Calculated properties

HSEsol gives a Zn substitutional on Bi in a sheet of Bi<sub>2</sub>Te<sub>3</sub> (bismuth telluride) (12.5% Zn) (remark: doubtful) a total magnetic moment per cell of 0.500 Bohr magnetons and a highest spin moment of any atom of 0.040 Bohr magnetons.